revTPSS gives hafnium tin oxide (HfSnO4) (I41md) (pressure: 15 GPa) a directionally averaged hole effective mass (harmonic mean) of 1.647 mₑ.
PW91 predicts that GaAlBP3 (C2221) (applied [010]–[001] shear of +4.5%) has a directionally averaged hole effective mass (harmonic mean) of 0.359 mₑ.
DFT-r2SCAN gives α-silicon nitride (-1% equibiaxial strain in (11-20)) a directionally averaged hole effective mass (harmonic mean) of 1.347 mₑ.
DFT-PBEsol predicts that ordered Mg0.25Cd0.5Zn0.25S (P3m1) (-1% [1-100] uniaxial strain) has a directionally averaged hole effective mass (harmonic mean) of 0.450 mₑ, an elastic strain energy of 0.460 meV/atom and an axial stress under uniaxial loading (tensile positive) of -0.546 GPa.
PBE+D3(BJ) gives W3MoS8 (Imm2) (-1.6% biaxial strain in the (010) plane) a directionally averaged hole effective mass (harmonic mean) of 0.725 mₑ, an elastic strain energy of 8.837 meV/atom and a mean in-plane normal stress in the tension-positive convention of -5.065 GPa.
DFT-PBEsol gives a freestanding sheet of lead cadmium bromide (PbCdBr4) (in-plane εxx = εyy = -0.5%) a directionally averaged hole effective mass (harmonic mean) of 1.083 mₑ, an elastic strain energy of 0.312 meV/atom and an average in-plane stress (tensile positive) of -0.141 N/m.
DFT-PBE gives gallium aluminum nitride (Ga6AlN7) (C2/m) (+1% equibiaxial strain in (100)) (remark: doubtful) a directionally averaged hole effective mass (harmonic mean) of 0.791 mₑ.
DFT (LDA) predicts that 4H-zinc sulphide has a directionally averaged hole effective mass (harmonic mean) of 0.387 mₑ. When ZnS (phase not stated) is measured, the hole mass is 0.58 m_e (300 K, zincblende and wurtzite not distinguished).
rSCAN gives ilmenite magnesium metastannate (pressure: 2.5 GPa) a directionally averaged hole effective mass (harmonic mean) of 1.864 mₑ.
PBE+D3(BJ) predicts that ordered In0.25Al0.75P0.5As0.5 (Pm) (ε_biax = +2.4% in the (001) plane, all other strains zero) has a directionally averaged hole effective mass (harmonic mean) of 0.207 mₑ, an elastic strain energy of 14.02 meV/atom and a mean in-plane normal stress in the tension-positive convention of 3.895 GPa.
DFT-PBE gives ordered WSe0.25S1.75 (Cm) (-2.4% equibiaxial strain in (100)) a directionally averaged hole effective mass (harmonic mean) of 0.759 mₑ.
DFT-PBE gives Hf2ZrSiO8 (Amm2) (fixed Hf2ZrTiO8 cell) a directionally averaged hole effective mass (harmonic mean) of 3.052 mₑ.
optB88-vdW gives a sheet of CuAlTe2 (+6% uniaxial strain in its plane, at right angles to a shortest lattice vector) a directionally averaged hole effective mass (harmonic mean) of 0.417 mₑ, an elastic strain energy of 22.67 meV/atom and a uniaxial membrane stress (negative in compression) of 2.728 N/m.
rev-vdW-DF2 predicts that ordered GeS0.25Se0.25Te0.5 (Cm) has a directionally averaged hole effective mass (harmonic mean) of 0.309 mₑ and a total energy with respect to the Pm configuration with 33% unlike-atom pairs of 1.831 meV/atom.
revPBE+D3(BJ) gives Sb2AsPO10 (C2) (-1.5% [001] uniaxial strain) a directionally averaged hole effective mass (harmonic mean) of 2.677 mₑ.
DFT-PBEsol predicts that Mg2GeHfO6 (R3) (remark: doubtful) has a directionally averaged hole effective mass (harmonic mean) of 1.674 mₑ.